DFT results

ordered Hf₀.₅Zr₀.₅O₂ (Pc), Sc_Hf-Ta_Hf, polar orthorhombic phase, Hf and Zr in alternate (001) planes, charge -1, spin 1/2, about C1 symmetry, nucleus: Sc with 7 O at 2.07 to 2.39 Å, part of the defect, 3.52 Å from the atom with the most spin | hybrid DFT (HSE06) (remark: transition-metal guests' couplings missed their lab check) | weakest principal component of the scandium-45 hyperfine interaction: 0.04 MHz | eigenvalue of the hyperfine matrix A(⁴⁵Sc) with the middle absolute value: -0.87 MHz | largest-magnitude principal value of the ⁴⁵Sc hyperfine tensor: -1.02 MHz | core-polarisation contribution to A_iso(⁴⁵Sc): -0.19 MHz